r2SCAN predicts that AlMo2C MAX phase (remark: doubtful: it includes the strain energy of another functional's geometry) has a heat of formation of -0.21 eV atom⁻¹.
PET-OMAD-S (machine-learned potential) predicts that In2GaAlSb4 (space group Pm) has a modulus of rigidity (Hill average) of 21.04 GPa, a Young's modulus (Voigt–Reuss–Hill average) of 54.64 GPa, a polycrystalline Poisson's ratio ν (Hill average) of 0.298, a Vickers hardness H_V from an empirical formula of 3.177 GPa, an aggregate compressional wave velocity V_P of 3.701 km/s and a polycrystalline transverse sound velocity of 1.984 km/s.
PBEsol gives AuNiO2 (space group P-4m2) (+2.4% uniaxial strain along [110]) a unit-cell parameter a of 2.932 Å, a length of lattice vector c of 11.03 Å, a volumetric mass density of 10.08 g cm⁻³, a nearest-neighbor distance averaged over all atoms of 1.983 Å, a shortest Au–neighbor distance in the first coordination shell of 2.144 Å and a first-shell Au bond distance (max.) of 2.149 Å.
CHGNet 0.3.0 (machine-learned potential) gives SiO2 (space group Imma) (+0.8% biaxial strain in the (100) plane) a lowest optical-branch frequency at the BZ center (negative for an imaginary mode) of 43.13 cm^-1.